Computed values

| Crystal | Symmetry | Case | experiment | Method | Remark | Formation energy [eV] |
|---|---|---|---|---|---|---|
| TiMo2CrB4 | Amm2 | neutral N interstitial (N_i), 24-atom supercell, elemental reference states | - | DFT-PBE | - | 2.32 |
| NbMoN2 | P-6m2 | neutral C interstitial (C_i), 36-atom supercell, elemental reference states | - | SevenNet-0 (machine-learned potential) | - | 1.49 |
| hexagonal close-packed Ir | - | neutral vacancy (V_Ir), 36-atom supercell, elemental reference states | Ir (Fm-3m): vacancy formation energy 1.97 eV | PET-OMat-S (machine-learned potential) | - | 1.25 |
| BaGa4Se7 | Pc | neutral Li interstitial (Li_i), 24-atom supercell, elemental reference states | - | DFT-PBEsol | doubtful | -0.69 |